DFT results

Compound; System; Functional; Result
gaseous MoSF4; name: tetrafluorosulfidomolybdenum; ωB97X-D3(BJ); "interatomic distance d(Mo-S) 2.044 angstrom; distance between the central Mo atom and a coordinating F atom 1.837 angstrom; narrowest F–Mo–F angle 86 deg; maximum bond angle θ(F-Mo-F) 149 deg; F–Mo–S angle 106 deg"
gaseous MoSCl3⁻; triplet, anion of: trichlorosulfidomolybdenum; ωB97X-D3(BJ); "interatomic distance d(Mo-S) 2.113 angstrom; distance between the central Mo atom and a coordinating Cl atom 2.317 angstrom; chlorine–molybdenum–chlorine angle 105 deg; Cl–Mo–S angle 114 deg"